Computed values

r2SCAN gives tantalum trialuminide (space group I4/mmm) (D022 structure, under a constant hydrostatic pressure of 4 GPa, in tension along [001], other stresses relaxed, stress and strain counted from the hydrostatic state) (remark: past the first instability in r2SCAN) a volume change (at 32.5% tensile strain) of 26.2 %.
r2SCAN gives indium antimonide (space group F-43m) (in shear on (111) along [-1-12], other stresses relaxed) a volume change (at 21% shear strain) of -0.5 %, a volume change (at 24.5% shear strain) of -0.7 %, a volume change (at 28% shear strain) of -1.0 %, a volume change (at 31.5% shear strain) of -1.3 % and a volume change (at 35% shear strain) of -1.9 %.
r2SCAN predicts that scandium trialuminide (space group Pm-3m) (L12 structure, under a constant hydrostatic pressure of 8 GPa, in tension along [100], other stresses relaxed, stress and strain counted from the hydrostatic state) has a volume change (at 1% tensile strain) of 0.6 %, a volume change (at 2.5% tensile strain) of 1.6 %, a volume change (at 5% tensile strain) of 3.2 %, a volume change (at 7.5% tensile strain) of 4.9 %, a volume change (at 10% tensile strain) of 6.5 % and a volume change (at 12.5% tensile strain) of 8.1 %.
r2SCAN predicts that aluminum arsenide (space group F-43m) (in tension along [221], other stresses relaxed) has a volume change (at 1% tensile strain) of 0.6 %, a volume change (at 2.5% tensile strain) of 1.4 %, a volume change (at 5% tensile strain) of 2.8 %, a volume change (at 7.5% tensile strain) of 4.2 %, a volume change (at 10% tensile strain) of 5.6 % and a volume change (at 12.5% tensile strain) of 6.9 %.
r2SCAN gives an ordered alloy formed by replacing 1 out of every 4 Al atoms with B in aluminum nitride (space group P6_3mc) (wurtzite structure, neutral Al3BN4 cell of symmetry Cm, B fills whole (0001) planes, in tension along [0001], other stresses relaxed) (remark: the cell distorts with no load, and only one orientation of that was followed; B has broken a bond, so the cell is no longer wurtzite) a volume change (at 1% tensile strain) of 0.6 %, a volume change (at 2.5% tensile strain) of 1.5 %, a volume change (at 5% tensile strain) of 3.2 %, a volume change (at 7.5% tensile strain) of 4.9 %, a volume change (at 10% tensile strain) of 6.7 % and a volume change (at 12.5% tensile strain) of 8.5 %.
r2SCAN gives titanium disilicide (space group Cmcm) (C49 structure, axes a < c < b, in shear on (001) along [100], other stresses relaxed) a volume change (at 1.4% shear strain) of 0.0 %, a volume change (at 3.5% shear strain) of 0.2 %, a volume change (at 7% shear strain) of 0.7 %, a volume change (at 10.5% shear strain) of 1.5 % and a volume change (at 14% shear strain) of 2.7 %.
r2SCAN predicts that RuSi (space group Pm-3m) (under a constant hydrostatic pressure of 8 GPa, in tension along [100], other stresses relaxed, stress and strain counted from the hydrostatic state) (remark: past the first instability in r2SCAN) has a volume change (at 10% tensile strain) of 4.6 %, a volume change (at 10.9% tensile strain) of 4.8 %, a volume change (at 12.5% tensile strain) of 4.9 % and a volume change (at 15% tensile strain) of 5.1 %.
r2SCAN gives pentamolybdenum trisilicide (space group I4/mcm) (W5Si3-type structure, in shear on (110) along [1-11], other stresses relaxed) a volume change (at 21% shear strain) of 2.7 %, a volume change (at 24.5% shear strain) of 3.6 % and a volume change (at 26.2% shear strain) of 4.0 %.
r2SCAN predicts that CdTe (space group F-43m) (in compression along [111], other stresses relaxed) (remark: past the first instability in r2SCAN) has a volume change (at 26% compressive strain) of -14.2 %, a volume change (at 28% compressive strain) of -15.7 % and a volume change (at 30% compressive strain) of -17.2 %.
r2SCAN predicts that magnesium aluminate (space group Fd-3m) (spinel structure, in shear on (111) along [1-10], other stresses relaxed) (remark: past the first instability in r2SCAN) has a volume change (at 28% shear strain) of -2.6 %, a volume change (at 31.5% shear strain) of -2.7 %, a volume change (at 35% shear strain) of -2.5 %, a volume change (at 38.5% shear strain) of -1.8 %, a volume change (at 42% shear strain) of -0.8 % and a volume change (at 43.8% shear strain) of -0.3 %.
r2SCAN gives tungsten carbide (space group P-6m2) (WC-type structure, in shear on (11-20) along [0001], other stresses relaxed) a volume change (at 1.4% shear strain) of 0.0 %, a volume change (at 3.5% shear strain) of 0.1 %, a volume change (at 7% shear strain) of 0.4 %, a volume change (at 10.5% shear strain) of 1.0 %, a volume change (at 14% shear strain) of 1.7 % and a volume change (at 17.5% shear strain) of 2.6 %.
r2SCAN predicts that an ordered alloy formed by replacing 1 out of every 16 Ge atoms with S in germanium (space group Fd-3m) (neutral Ge15S cell of symmetry F-43m, in shear on (111) along [11-2], other stresses relaxed) has a volume change (at 21% shear strain) of -1.8 %, a volume change (at 24.5% shear strain) of -2.2 %, a volume change (at 26.2% shear strain) of -2.5 %, a volume change (at 28% shear strain) of -2.7 %, a volume change (at 29.8% shear strain) of -3.1 % and a volume change (at 31.5% shear strain) of -3.5 %.
r2SCAN gives ruthenium dioxide (space group P4_2/mnm) (rutile-type structure, in shear on (010) along [001], other stresses relaxed) (remark: run without spin, though a magnetic state lies lower at the highest stress; past the first instability in r2SCAN) a volume change (at 26.2% shear strain) of 0.9 % and a volume change (at 27.1% shear strain) of 1.1 %.